Computed values

With PBEsol on r2SCAN+rVV10 geometries, we obtain for a hexagonal wurtzite Al0.67Sc0.33N(0001) slab between the Ti-terminated (111) surfaces of two TiN electrodes shorted together (8 cation planes thick, ordered alloy with zigzag chains of the rarer cation, rock-salt TiN strained to fit the film, abrupt single-domain model, with 1 N removed and 1 O added for each outermost cation at its top interface, polarized away from the top interface) (remark: not checked against measurements; the electrode is strained by up to 5.6%; includes any change in the interface's reconstruction) an interface N replacement energy vs. the stoichiometric interface and N2 and O2 at 0 K (uncorrected) of -1.80 eV per N replaced.